Computed values

(100) tetragonal magnesium nickel phosphide MgNiP surface (P4/nmm), 7.5 Å thick film by r2SCAN+rVV10 -> surface energy σ 1.31 J/m²
Heusler Co2MnGa (Fm-3m), (110) surface, 6.0 Å film by DFT-PBEsol -> surface energy σ 2.45 J/m²
orthorhombic LaAuGaAl2 intermetallic (Imm2), (100) slab, 6.5 Å thick film by DFT (LDA) (remark: doubtful: it includes the strain energy of another functional's geometry) -> surface energy σ 1.37 J/m²
(100) monoclinic vanadium aluminum oxide VAlO3 surface (P21/m), 4.9 Å thick film by HISS (remark: not the ground state; doubtful: it includes the strain energy of another functional's geometry) -> surface energy σ 1.68 J/m²
monoclinic Au3Cu2 intermetallic (C2/m), (001) slab, 4.5 Å thick film by hybrid DFT (HSE06) (remark: doubtful: it includes the strain energy of another functional's geometry) -> surface energy σ 1.13 J/m²; vs experiment: Cu0.4Au0.6 (alloy): mean surface energy 0.91 J/m² (1123 K)
zinc-blende AlAs (F-43m), (110) surface, 4.0 Å film by DFT-PBEsol -> surface energy σ 0.67 J/m²
hexagonal Au3Ag2In intermetallic (P-6m2), (11-20) slab, 8.9 Å thick film by HSE12s (remark: doubtful: it includes the strain energy of another functional's geometry) -> surface energy σ 0.68 J/m²
(101) tetragonal titanium antimonide Ti5Sb3 surface (I4/mcm), 12.0 Å thick film by PET-OMat-S (machine-learned potential) -> surface energy σ 0.87 J/m²
(11-20) trigonal strontium silver telluride SrAg2Te2 surface (P-3m1), 6.9 Å thick film by SevenNet-l3i5 (machine-learned potential) -> surface energy σ 0.33 J/m²
(010) orthorhombic InGa2P2Sb surface (Imm2), 6.2 Å thick film by DFT-PBEsol -> surface energy σ 0.67 J/m²
tetragonal YRhAu2 intermetallic (I-4m2), (100) slab, 8.3 Å thick film by DFT (r2SCAN) -> surface energy σ 1.39 J/m²
LaAu2Ag2 (I4/mmm), (100) surface, 4.0 Å film by WC (remark: doubtful: it includes the strain energy of another functional's geometry) -> surface energy σ 1.34 J/m²
Au4Zn (R-3m), (0001) surface, 11.4 Å film by DFT (r2SCAN) -> surface energy σ 0.77 J/m²
Ag5Cu4 (P31m), (10-10) surface, 4.1 Å film by PET-MAD-S 1.6 (machine-learned potential) -> surface energy σ 1.28 J/m²
(100) tetragonal sodium lithium silver iodide NaLi2AgI4 surface (I-42m), 13.2 Å thick film by DFT-PBEsol -> surface energy σ 0.30 J/m²
(10-10) hexagonal nickel niobium phosphide NiNbP2 surface (P63/mmc), 11.6 Å thick film by vdW-DF2 (remark: doubtful: it includes the strain energy of another functional's geometry) -> surface energy σ 1.47 J/m²
(010) monoclinic ordered YSc0.5Ga0.5N2 surface (C2/m), 4.9 Å thick film by DFT-PBEsol -> surface energy σ 2.58 J/m²
cubic Ta3V intermetallic (Fm-3m), (110) slab, 9.1 Å thick film by MACE-MPA-0 (machine-learned potential) -> surface energy σ 2.19 J/m²
(11-20) rhombohedral hafnium tantalum molybdenum carbide HfTa2MoC3 surface (R3m), 7.8 Å thick film by DFT (r2SCAN) -> surface energy σ 3.44 J/m²
(010) monoclinic ordered InP0.5Sb0.5 surface (P21/m), 5.5 Å thick film by hybrid DFT (HSE06) (remark: doubtful: it includes the strain energy of another functional's geometry) -> surface energy σ 0.36 J/m²
(001) monoclinic AgBO2 surface (C2/c), 9.5 Å thick film by hybrid DFT (HSE06) -> surface energy σ 0.55 J/m²
tetragonal Pd4AuCu intermetallic (P4/mmm), (101) slab, 10.7 Å thick film by WC (remark: doubtful: it includes the strain energy of another functional's geometry) -> surface energy σ 1.88 J/m²
Pb3SnSe4 (I4/mmm), (100) surface, 6.1 Å film by r2SCAN+rVV10 -> surface energy σ 0.26 J/m²
tetragonal Ti3Ru4Al intermetallic (I4/mmm), (100) slab, 10.7 Å thick film by PET-OMAD-S (machine-learned potential) -> surface energy σ 2.67 J/m²